Calculated properties

Crystal; Symmetry; System; Functional; Remark; Result
monoclinic RhPt2Cu2Ni3; C2/m, monoclinic; -; r2SCAN; -; "average bond length from Cu to its 12 closest atoms 2.600 Å; average bond length from Ni to its 12 closest atoms 2.600 Å"
Tl6AsPO8; P3; -; TASK; doubtful; electron effective mass 0.51 m₀
rhombohedral CrGa4; R-3m, rhombohedral; W_Cr defect, on 1 of 5 sublattice sites; HSE06; -; energy of substitution -0.60 eV
cubic V15Ru; Pm-3m, cubic; Fe_V defect (site 4 of 4), on 1 of 30 sublattice sites; MACE-MPA-0 (machine-learned potential); -; energy of substitution -0.26 eV
rhombohedral AlN; R3m, rhombohedral; V_N[0] defect (site 1 of 5), 70-site supercell, μ_N at the N-rich limit; r2SCAN; -; defect formation enthalpy ΔHf 6.53 eV
Ru2CuAl3; P4/nmm; (100) surface, 4.2 Å film; r2SCAN+SOC; -; surface energy 2.07 J m-2
monoclinic TaAu5(100) surface; C2/m, monoclinic; 6.0 Å thin film; HSE06; doubtful: it includes the strain energy of another functional's geometry; surface energy 0.92 J m-2
tetragonal Sr2GaAl7; P-4m2, tetragonal; -; BEEF-vdW; -; DOS within ~0.4 eV of EF 0.263 states/eV per atom
PtNi5Se8; I-4m2; neutral Ni vacancy (4-fold site), 28-atom cell, from the pure elements; LDA; doubtful: it includes the strain energy of another functional's geometry; defect formation enthalpy ΔHf 0.36 eV
orthorhombic CaPtGa2(001) surface; Cmcm, orthorhombic; 3.5 Å thin film; HSE06; doubtful: it includes the strain energy of another functional's geometry; surface energy 1.12 J m-2
cubic LaSm3N4; Pm-3m, cubic; -; r2SCAN+SOC; doubtful: the cells may be in different spin or electronic states, so their differences needn't come from the stated change; DOS within ~0.4 eV of EF 0.765 states/eV per atom
HfZr3P3O; Immm; -; GAM; -; DOS within ~0.4 eV of EF 0.540 states/eV per atom
trigonal Hf4CN3; P-3m1, trigonal; -; HSE06; -; computed bandgap 0.00 eV
tetragonal Hf5Fe4Cu(101) surface; P4/mmm, tetragonal; 12.1 Å thin film; PBEsol; -; surface energy 2.81 J m-2
orthorhombic Sc2AlN3; Pmmn, orthorhombic; Ga_Sc defect (site 2 of 2), on 1 of 16 sublattice sites; HSE06; doubtful: it includes the strain energy of another functional's geometry; energy of substitution 4.07 eV
beta-Ta2N; -; B_N defect (site 2 of 2), on 1 of 9 sublattice sites; LDA; -; DOS within ~0.4 eV of EF 0.324 states/eV per atom